Compound  Space group  Case  Method  Remark  Formation energy E_f [eV]
intermetallic TaIr7  No. 225  neutral Ta vacancy defect, 32-atom cell, Ir-rich  HSE06 hybrid DFT  doubtful: it includes the strain energy of another functional's geometry  1.04
Cl1 Cs1 F2  No. 58  neutral F vacancy defect, 32-atom cell, from the pure elements  SOGGA  doubtful: it includes the strain energy of another functional's geometry  2.47
intermetallic Sr2CaZn3Sn4  No. 115  neutral Sr vacancy defect, 30-atom cell, from the pure elements  r2SCAN meta-GGA  -  3.19
Mg3RhAg  Cmcm  neutral Mg vacancy (next to 2 Ag, 9 Mg and 3 Rh), 30-atom cell, from the pure elements  PET-OMat-S (machine-learned potential)  -  1.55
Bi2Sb4SeTe8  P3m1  neutral Bi-on-Te antisite (site 3 of 8), 45-atom cell, from the pure elements  r2SCAN+D4  doubtful: it includes the strain energy of another functional's geometry  1.26
CaPb4S5  I4/m  neutral S vacancy (next to 1 Ca and 5 Pb), 30-atom cell, from the pure elements  r2SCAN meta-GGA  -  2.82
Na3LuCl6 (sodium lutetium chloride)  No. 148  neutral Lu antisite on the Na site (site 1 of 2), 30-atom cell, from the pure elements  DFT (PBEsol)  -  3.37
Hf2 S2 Se4 Ta1  No. 156  neutral Ta vacancy defect, 36-atom cell, from the pure elements  r2SCAN+rVV10  doubtful: it includes the strain energy of another functional's geometry  3.18
intermetallic Mg4La2PdAu  No. 38  neutral Mg vacancy defect (next to 2 Au, 5 La, 4 Mg and 1 Pd), 32-atom cell, from the pure elements  r2SCAN meta-GGA  -  1.48
Ca3CuIn3Si2 (calcium copper indium silicide)  No. 157  neutral O interstitial, 27-atom cell, from the pure elements  DFT (PBEsol)  -  -3.52
NbPd14Au  P4/mmm  neutral Nb-on-Pd antisite (site 2 of 5), 32-atom cell, from the pure elements  MACE-MPA-0 (machine-learned potential)  -  -1.55
Sb3 Sc4 Se1  No. 65  neutral H interstitial, 32-atom cell, from the pure elements  SevenNet-l3i5 (machine-learned potential)  -  0.09
Ge1 O4 Sr2  No. 139  neutral Sr self-interstitial, 35-atom cell, from the pure elements  SevenNet-0 (machine-learned potential)  doubtful  3.11
LiZn2GaO4 (lithium zinc gallium oxide)  No. 121  neutral Li antisite on the Zn site, 32-atom cell, from the pure elements  PBEsol+D3(BJ)  doubtful: it includes the strain energy of another functional's geometry  0.82
AgMnBr3 (silver manganese bromide)  No. 12  neutral Ag vacancy defect, 30-atom cell, from the pure elements  DFT (PBEsol)  -  0.12
La2NbIr4Ge3 (lanthanum niobium iridium germanide)  No. 115  neutral La vacancy defect, 30-atom cell, from the pure elements  DFT (PBEsol)  -  4.49
PdAg2GaF6 (palladium silver gallium fluoride)  No. 2  neutral He interstitial, 30-atom cell, from the pure elements  OFR2  doubtful: it includes the strain energy of another functional's geometry  0.66
RbKAuP (rubidium potassium gold phosphide)  No. 40  neutral H interstitial, 32-atom cell, from the pure elements  r2SCAN meta-GGA  -  1.07
MnO2  Pnnm  neutral O vacancy, 24-atom cell, O-rich  BEEF-vdW  doubtful: it includes the strain energy of another functional's geometry  2.63
SnSi5 (tin silicide)  No. 1  neutral Si vacancy defect (site 1 of 10), 36-atom cell, Sn-rich  r2SCAN meta-GGA  -  2.57
CoNiInSb  Pmma  neutral Co-on-Sb antisite, 32-atom cell, from the pure elements  HSE06 hybrid DFT  doubtful: it includes the strain energy of another functional's geometry  1.38
Zr3TiWSi3 (zirconium titanium tungsten silicide)  No. 188  neutral Ti antisite on the W site, 32-atom cell, from the pure elements  OFR2  doubtful: it includes the strain energy of another functional's geometry  -1.09
V15Al  Pm-3m  neutral V vacancy (site 1 of 4), 32-atom cell, Al-rich  rMS-RPBEl  doubtful: it includes the strain energy of another functional's geometry  2.23
Sr3Cr2O8 (strontium chromium oxide)  No. 5  neutral Sr vacancy defect (10-fold site), 26-atom cell, from the pure elements  DFT (PBEsol)  -  4.36
Ti2Mo2N3 (titanium molybdenum nitride)  No. 139  neutral N vacancy defect (next to 2 Mo and 4 Ti), 35-atom cell, from the pure elements  DFT (PBEsol)  -  2.77
As1 In6 P5  No. 5  neutral In vacancy defect (site 2 of 3), 36-atom cell, from the pure elements  MACE-MPA-0 (machine-learned potential)  -  2.45
La2Pt3InGe4  P-4m2  neutral Ge vacancy (site 3 of 3), 30-atom cell, from the pure elements  MACE-MPA-0 (machine-learned potential)  -  0.89
Ga2 S1 Se2  No. 109  neutral Se vacancy defect, 30-atom cell, from the pure elements  DFT-LDA  doubtful: it includes the strain energy of another functional's geometry  2.17
VNbO4 (vanadium niobium oxide)  No. 187  neutral Nb antisite on the vanadium site, 24-atom cell, from the pure elements  r2SCAN+D3(BJ)  doubtful: it includes the strain energy of another functional's geometry  -1.35
S1 Sb2 Se1 Te1  No. 1  neutral Se vacancy defect (site 1 of 3), 30-atom cell, from the pure elements  HSE06+D3(BJ)  doubtful: it includes the strain energy of another functional's geometry  1.25
MgPt3O8 (magnesium platinum oxide)  No. 166  neutral Pt antisite on the Mg site, 48-atom cell, from the pure elements  r2SCAN+D3(BJ)  doubtful  3.44
Cd2SSe  I-42d  neutral Se-on-S antisite, 40-atom cell, from the pure elements  DFT (PBEsol)  -  0.17